DFT results

crystal; system; method; remark; result
amorphous SiO2 surface bearing 4.1 OH groups per nm²; "reaction [C5H13O2Si]* + Mo(cht)(CO)3 → [C5H13O2Si]Mo(cht)(CO)2* + CO (Mo(cht)(CO)3 = tricarbonyl(cycloheptatriene)molybdenum) at a full inhibitor layer of trimethoxy(propyl)silane (bound by Si(nPr)(OMe)3 + H* → SiC5H13O2* + CH4O; 2.8 per nm²), 1.45 nm² cell"; rev-vdW-DF2//r²SCAN+rVV10; "not checked against measurements; an unconfirmed saddle; one patch of a glass that a learned potential made; the slab has a lower form"; "ΔE‡ relative to the separated reactants 1.42 eV; ΔE‡ (from the adsorbed state) 1.97 eV"
amorphous SiOCN containing 11 atomic percent hydrogen (modeled as Si40O40N18C10H14); reaction Si-N + H2 → Si-H + H-N of one molecule with one Si-N bond, at one 1.71 Å bond picked as typical, with the attacked Si bonded to 1 O and 3 N, and the leaving N to 3 Si at angles of 117° and 135° to the bond; rev-vdW-DF2 on r²SCAN+rVV10 geometries; "barely checked against measurements; the glass is a bond-switching model; probably about 0.2 eV too low, to judge by coupled cluster on molecules; the attacked bond doesn't fully break; a higher saddle may lie on the way"; "TS energy (relative to the isolated molecule and bare glass) 2.64 eV; ΔE‡ relative to the molecule's lowest minimum beside the bond 1.14 eV"
amorphous MoO3 with an OH density of 4.1 nm⁻², as a model of native Mo oxide; reaction aniline → NHPh* + H* (by N-H scission), 1.46 nm² cell; rev-vdW-DF2//r²SCAN+rVV10; "r2SCAN+rVV10 missed its lab check on barriers; a spin crossing wasn't calculated; its electronic state is in doubt; one patch of a glass that a learned potential made; the path was followed in a higher electronic state"; ΔE‡ relative to the separated reactants 0.35 eV
amorphous TiO2 slab with a surface OH density of 4.1 nm⁻² after a single ligand exchange between Ru(EtCp)2 and O-H* giving O-Ru(EtCp)* and HEtCp; reaction Ru(EtCp)* + H2 → RuH(EtCp)* + H* (with that H on an atom that held the fragment), 1.46 nm² cell; HSE06-D3(BJ)//r²SCAN+rVV10; "not checked against measurements; one patch of a glass that a learned potential made"; "ΔE‡ relative to the separated reactants 0.18 eV; reaction energy with the products still adsorbed, referenced to the separated reactants -0.83 eV"
amorphous Si3N4 surface with 4.3 NH2 nm⁻² and 4.3 NH nm⁻²; "reaction N-H* + HfCp2Cl2 → N-Hf(C5H5)2Cl* + HCl (HfCp2Cl2 = dichlorobis(cyclopentadienyl)hafnium) at a full inhibitor layer of acetic acid (bound by AcOH + NH2* → C2H3O2* + NH3; 4.3 per nm²), less one molecule per cell,, 1.16 nm² cell"; HSE06-D3(BJ)//r²SCAN+rVV10; "not checked against measurements; its edge-sharing tetrahedra may be unusually reactive; one patch of a glass that a learned potential made; the slab has a lower form"; "ΔE‡ relative to the separated reactants 2.06 eV; ΔE‡ (from the adsorbed state) 3.17 eV; TS energy on the inhibited surface relative to that on the uninhibited surface, each at its best site 2.26 eV; reaction energy from the separated reactants to the separated products 0.92 eV"
bare Ru(0001); "reaction [C2H5S]* + HfCl4 → Cl* + [C2H5S]HfCl3 at a full inhibitor layer of ethanethiol (bound by EtSH → C2H5S* + ½ H2; 6.3 per nm²), 1.57 nm² cell"; r²SCAN+rVV10; "not checked against measurements; from a constrained structure, not a true saddle"; "ΔE‡ relative to the separated reactants 1.24 eV; ΔE‡ (from the adsorbed state) 1.65 eV"
clean W(110); "reaction [S]* + Hf(OiPr)4 → OiPr* + [S]Hf(OiPr)3* (Hf(OiPr)4 = tetraisopropoxohafnium) at a full inhibitor layer of butanethiol (bound by BuSH → C4H9* + S* + ½ H2; 2.7 per nm²), 1.48 nm² cell"; optB88-vdW//r²SCAN+rVV10; "not checked against measurements; an unconfirmed saddle"; ΔE‡ relative to the separated reactants -0.40 eV
pristine TiN(100); "reaction MoCl5 → MoCl5* (between the inhibitors) at a full inhibitor layer of 1-hexyne (bound by BuCCH → C6H9* + ½ H2; 5.6 per nm²), 1.78 nm² cell"; optB88-vdW//r²SCAN+rVV10; "not checked against measurements; the inhibitors move aside, over an unknown barrier; the top may be a constrained point on the way into the layer"; ΔE‡ relative to the separated reactants -0.10 eV
amorphous Al2O3 surface bearing 7.2 OH groups per nm²; "reaction O-H* + MoCl5 → O-MoCl4* + HCl at a full inhibitor layer of dichlorodimethylsilane (bound by SiMe2Cl2 + H* → SiC2H6Cl* + HCl; 3.6 per nm²), 1.11 nm² cell"; rev-vdW-DF2//r²SCAN+rVV10; "not checked against measurements; from a constrained structure, not a true saddle; one patch of a glass that a learned potential made; the slab has a lower form"; "ΔE‡ relative to the separated reactants 4.28 eV; ΔE‡ (from the adsorbed state) 4.74 eV; TS energy on the inhibited surface relative to that on the uninhibited surface, each at its best site 5.29 eV"
amorphous HfO2 surface bearing 6.7 OH groups per nm²; "reaction Ru(tmm)(CO)3 → Ru(tmm)(CO)2* + CO (Ru(tmm)(CO)3 = tricarbonyl(trimethylenemethane)ruthenium) at a full inhibitor layer of trimethoxy(propyl)silane (bound by Si(nPr)(OMe)3 + H* → SiC5H13O2* + CH4O; 2.5 per nm²), less one molecule per cell,, 1.19 nm² cell"; r²SCAN+rVV10; "not checked against measurements; one patch of a glass that a learned potential made"; "ΔE‡ relative to the separated reactants 1.34 eV; ΔE‡ (from the adsorbed state) 2.04 eV; TS energy on the inhibited surface relative to that on the uninhibited surface, each at its best site 0.63 eV; reaction energy with the products still adsorbed, referenced to the separated reactants 1.11 eV; reaction energy from the separated reactants to the separated products 1.24 eV"
clean Cu(111); "reaction [C6H4N3]* + HfCp(NMe2)3 → NMe2* + [C6H4N3]Hf(C5H5)(NMe2)2* (HfCp(NMe2)3 = (cyclopentadienyl)tris(dimethylamido)hafnium) at a full inhibitor layer of benzotriazole (bound by benzotriazole → C6H4N3* + ½ H2; 4.7 per nm²), less one molecule per cell,, 1.48 nm² cell"; r²SCAN+rVV10; "not checked against measurements; a higher saddle may lie on the way; a surface atom is drawn up, over an unknown barrier; from a constrained structure, not a true saddle"; "ΔE‡ relative to the separated reactants 1.71 eV; ΔE‡ (from the adsorbed state) 2.55 eV"
OH-covered wurtzite CoO(0001) (5.7 bridging OH/nm²) as a model for the native oxide on Co; "reaction HfCl4 → HfCl3* + Cl* at a full inhibitor layer of aniline (bound by aniline + OH* → C6H6N* + H2O; 3.6 per nm²), less one molecule per cell,, 1.40 nm² cell"; optB88-vdW//r²SCAN+rVV10; "not checked against measurements; this method nearly closes the oxide's gap"; "ΔE‡ relative to the separated reactants -2.48 eV; ΔE‡ (from the adsorbed state) 0.16 eV; TS energy on the inhibited surface relative to that on the uninhibited surface, each at its best site 0.07 eV; reaction energy with the products still adsorbed, referenced to the separated reactants -2.57 eV"
non-crystalline HfAl2O5; reaction Al-O + NH3 → Al-NH2 + H-O of one molecule with one Al-O bond, mean over 3 typical bonds; PBE0-D3(BJ) on r²SCAN+rVV10 geometries; "barely checked against measurements; a learned potential made the glass; probably about 0.2 eV too low, to judge by coupled cluster on molecules; the search is unsure in glasses with a metal; at some sites the attacked bond doesn't fully break; at some sites a higher saddle may lie on the way"; TS energy (relative to the isolated molecule and bare glass) 2.54 eV
hydroxylated monoclinic ZrO2(-111) with 4.5 bridging OH nm⁻²; reaction O-H* + Si(nPr)(OMe)3 → O-Si(nPr)(OMe)2* + MeOH (Si(nPr)(OMe)3 = trimethoxy(propyl)silane), 1.33 nm² cell; rev-vdW-DF2//r²SCAN+rVV10; r2SCAN+rVV10 missed its lab check on barriers; ΔE‡ relative to the separated reactants -1.41 eV
non-crystalline Na2Si2O5; reaction Na-O + H2O → Na-OH + H-O of one molecule with one Na-O bond, at one 2.2 Å bond picked for a low transition state and for a low product, with the attacked Na bonded to 3 O, and the leaving O to 1 Si and 2 Na at angles of 87° and 145° to the bond; r²SCAN+rVV10; "barely checked against measurements; a learned potential made the glass; other bonds change too; probably about 0.2 eV too low, to judge by coupled cluster on molecules; the search is unsure in glasses with a metal; the product is barely a minimum"; "TS energy (relative to the isolated molecule and bare glass) -1.02 eV; ΔE‡ relative to the molecule's lowest minimum beside the bond 0.25 eV"
clean Mo(110); "reaction Ru(EtCp)2 → C14H17Ru* + H* (by C-H scission; Ru(EtCp)2 = bis(ethylcyclopentadienyl)ruthenium), 1.12 nm² cell"; optB88-vdW//r²SCAN+rVV10; "r2SCAN+rVV10 missed its lab check on barriers; crowded by its periodic images"; ΔE‡ relative to the separated reactants -2.48 eV